Simulation summary

- Sr2CoNbO6 (Fm-3m): DFT (r2SCAN) cell parameter a 7.762 Å